{"formula": "CrNi2Si3", "sg": "Pmc21", "xc": "r²SCAN", "interband ε2 (3 eV)": 16, "interband ε2 (5 eV)": 14}